4H-SiC (space group P63mc), Mg on Si's site next to Sc on Si's site, 4H polytype, charge -1, spin 1, on the hexagonal site of Si and the quasi-cubic site of Si, about C1 symmetry, nucleus: Si with 4 C at 1.85 to 1.89 Å, 3.44 Å from the atom with the most spin
functional: PBEsol on HSE06 geometries
remark: the ground state is unsure; the isotropic part lacks core polarization
isotropic hyperfine constant a(²⁹Si): 8.96 MHz
anisotropic ²⁹Si hyperfine constant b (A∥ = a + 2b): -0.67 MHz

diamond cubic Si (space group Fd-3m), defect pair of As on a lattice site and S on a lattice site (AsSi–SSi), charge 0, spin 1/2, about Cs symmetry, nucleus: Si with 4 Si at 2.35 to 2.37 Å, 3.75 Å from the atom with the most spin, mean of 2 alike
functional: DD-PBE0 on HSE06 geometries
remark: the cell is far too small for this state; the isotropic part lacks core polarization
isotropic hyperfine constant a(²⁹Si): -17.3 MHz
anisotropic ²⁹Si hyperfine constant b (A∥ = a + 2b): -0.82 MHz

α-quartz SiO2 (space group P3221), C on Si's site next to Hf on Si's site, charge +1, spin 1/2, about C1 symmetry, nucleus: Si with 4 O at 1.59 to 1.68 Å, 1.68 Å from the atom with the most spin
functional: DD-PBE0 on HSE06 geometries
remark: the isotropic part lacks core polarization
isotropic hyperfine constant a(²⁹Si): 39.2 MHz
anisotropic ²⁹Si hyperfine constant b (A∥ = a + 2b): -0.80 MHz